tetragonal Y2SbO2 (No. 139) by r2SCAN+rVV10 -> ratio of the second-greatest to the greatest of the three principal plasma energies 1
RbMg2Sb2 (I4/mmm) by DFT (r2SCAN) -> ratio of the second-greatest to the greatest of the three principal plasma energies 0.56
trigonal Na3O (No. 164) by r2SCAN+rVV10 -> ratio of the second-greatest to the greatest of the three principal plasma energies 1
KBa3Bi4O12 (Pmm2) by DFT (r2SCAN) -> ratio of the second-greatest to the greatest of the three principal plasma energies 0.99, mean ε2 of the transitions between bands from 800 to 2500 nm 1.0, mean absorption of a small sphere in water from 700 to 1350 nm 37.6 μm² per μm³, mean absorption of a small sphere in water from 400 to 700 nm 8.0 μm² per μm³
orthorhombic Cu3Te2Se (No. 59) by r2SCAN+rVV10 -> ratio of the second-greatest to the greatest of the three principal plasma energies 0.38
orthorhombic YBF (No. 63) by r2SCAN+rVV10 -> ratio of the second-greatest to the greatest of the three principal plasma energies 0.53
RbAu (I41/amd) by DFT (r2SCAN) -> ratio of the second-greatest to the greatest of the three principal plasma energies 1
tetragonal K2Nb2O5 (No. 123) by DFT (r2SCAN) -> ratio of the second-greatest to the greatest of the three principal plasma energies 0.57, mean ε2 of the transitions between bands from 800 to 2500 nm 0.4, mean absorption of a small sphere in water from 700 to 1350 nm 17.6 μm² per μm³, mean absorption of a small sphere in water from 400 to 700 nm 19.2 μm² per μm³
rhombohedral Na2Cu2S2Br (No. 166) by r2SCAN+rVV10 -> ratio of the second-greatest to the greatest of the three principal plasma energies 1
KPtB (P-6m2) by DFT (r2SCAN) -> ratio of the second-greatest to the greatest of the three principal plasma energies 1, redness a* less yellowness b* 21
tetragonal KBi (No. 123) by r2SCAN+rVV10 -> ratio of the second-greatest to the greatest of the three principal plasma energies 1
rhombohedral Li2Ag2Al (No. 166) by DFT (r2SCAN) -> ratio of the second-greatest to the greatest of the three principal plasma energies 1
tetragonal LiCuSb (No. 129) by DFT (r2SCAN) -> ratio of the second-greatest to the greatest of the three principal plasma energies 1
orthorhombic Na4In2H (No. 65) by r2SCAN+rVV10 -> ratio of the second-greatest to the greatest of the three principal plasma energies 0.85
ScTiN2 (P4/mmm) by DFT (r2SCAN) -> ratio of the second-greatest to the greatest of the three principal plasma energies 0.96, mean ε2 of the transitions between bands from 800 to 2500 nm 1.4, mean absorption of a small sphere in water from 700 to 1350 nm 23.7 μm² per μm³, mean absorption of a small sphere in water from 400 to 700 nm 16.5 μm² per μm³
K2SbTe3 (P4/nmm) by r2SCAN+rVV10 -> ratio of the second-greatest to the greatest of the three principal plasma energies 1
Hf4CN3 (Cmmm) by DFT (r2SCAN) -> ratio of the second-greatest to the greatest of the three principal plasma energies 0.94
hexagonal YN6 (No. 176) by DFT (r2SCAN) -> ratio of the second-greatest to the greatest of the three principal plasma energies 0.52
rhombohedral BiSn2Te2 (No. 166) by DFT (r2SCAN) (remark: only rough, in a semimetal) -> ratio of the second-greatest to the greatest of the three principal plasma energies 1
rhombohedral Li3MgPd2Ge2 (No. 160) by DFT (r2SCAN) -> ratio of the second-greatest to the greatest of the three principal plasma energies 1
Li2CuSi (F-43m) by DFT (r2SCAN) -> ratio of the second-greatest to the greatest of the three principal plasma energies 1
Hg4TaCl6 (C2/m) by r2SCAN+rVV10 -> ratio of the second-greatest to the greatest of the three principal plasma energies 0.96